Computed values

crystal  space group  system  theory  remark  equilibrium activation energy of diffusion as an interstitial, from its most stable site (Hf-rich) [eV]  equilibrium activation energy of diffusion as an interstitial, from its most stable site (N-rich) [eV]
HfN  Fm-3m  dissolved Ni, rich limits set by the pure elements or spontaneous vacancies, ignoring other compounds  RPBE on r2SCAN geometries  not checked against measurements  5.17  5.19